When barium hexafluorostannate [#225] is calculated with DFT (r2SCAN), the nearest neighbours (Sn–F) is 1.97 Å and the nearest neighbours (Ba–F) is 2.59 Å.
We ran r2SCAN+rVV10 on LiIBr5 [#2] and found that its nearest neighbours (Br–Br) is 2.45 Å, its nearest neighbours (Li–Br) is 2.56 Å and its nearest neighbours (I–Br) is 2.58 Å.
When V14WMo [Cmmm] is calculated with DFT (r2SCAN), the nearest neighbours (V–V) is 2.54 Å, the nearest neighbours (V–Mo) is 2.61 Å and the nearest neighbours (V–W) is 2.62 Å.
We ran r2SCAN+rVV10 on PuHBr4 [P-1] and found that its nearest neighbours (H–Br) is 1.62 Å and its nearest neighbours (Pu–Br) is 2.84 Å.
When RuPdBr6 [#12] is calculated with r2SCAN+rVV10, the nearest neighbours (Ru–Br) is 2.42 Å and the nearest neighbours (Pd–Br) is 2.45 Å.
We ran r2SCAN+rVV10 on C13H16N2O4 [#2] and found that its nearest neighbours (H–N) is 1.03 Å, its nearest neighbours (C–H) is 1.08 Å, its nearest neighbours (C–O) is 1.22 Å, its nearest neighbours (N–N) is 1.29 Å and its nearest neighbours (C–N) is 1.32 Å.
When NiCuZnGa [P4mm] is calculated with DFT (r2SCAN), the nearest neighbours (Ni–Ga) is 2.45 Å, the nearest neighbours (Ni–Zn) is 2.51 Å and the nearest neighbours (Cu–Zn) is 2.54 Å.
We ran DFT (r2SCAN) on ZrIn2CaO6 [#146] and found that its nearest neighbours (Zr–O) is 2.08 Å, its nearest neighbours (In–O) is 2.11 Å and its nearest neighbours (Ca–O) is 2.27 Å.
We ran DFT (r2SCAN) on AlCuV2 [#139] and found that its nearest neighbours (Cu–Al) is 2.54 Å and its nearest neighbours (V–V) is 2.54 Å.
We ran DFT (r2SCAN) on PdRh3Si2 [#26] and found that its nearest neighbours (Rh–Si) is 2.33 Å and its nearest neighbours (Pd–Si) is 2.48 Å.
We ran DFT (r2SCAN) on CeMgNi4 [F-43m] and found that its nearest neighbours (Ni–Ni) is 2.43 Å, its nearest neighbours (Mg–Ni) is 2.88 Å and its nearest neighbours (Ce–Ni) is 2.89 Å.
When Zn4NbSc [#216] is calculated with DFT (r2SCAN), the nearest neighbours (Zn–Zn) is 2.54 Å, the nearest neighbours (Nb–Zn) is 3.00 Å and the nearest neighbours (Sc–Zn) is 3.00 Å.
We ran DFT (r2SCAN) on Pd6ZrLa [#123] and found that its nearest neighbours (Pd–Pd) is 2.80 Å, its nearest neighbours (Zr–Pd) is 2.80 Å and its nearest neighbours (La–Pd) is 2.90 Å.
When Pt9Ni2Mo [#123] is calculated with DFT (r2SCAN), the nearest neighbours (Ni–Pt) is 2.70 Å, the nearest neighbours (Pt–Pt) is 2.74 Å and the nearest neighbours (Mo–Pt) is 2.75 Å.
We ran DFT (r2SCAN) on Pd6SbTe2 [I4mm] and found that its nearest neighbours (Pd–Te) is 2.61 Å, its nearest neighbours (Pd–Sb) is 2.80 Å and its nearest neighbours (Pd–Pd) is 2.81 Å.
We ran r2SCAN+U on Cu2AgGeF8 [#2] and found that its nearest neighbours (Ge–F) is 1.80 Å, its nearest neighbours (Cu–F) is 1.94 Å and its nearest neighbours (Ag–F) is 2.26 Å.